Computed values

Crystal & Space group & Method & Remark & Mean interatomic distance between cobalt and its 12 nearest neighbouring atoms [Å] & Mean interatomic distance between nickel and its 12 nearest neighbouring atoms [Å] \\
\hline
Co$_{2}$CrNi$_{2}$ & C2/m, No. 12 & r²SCAN & doubtful & 2.495 & 2.498 \\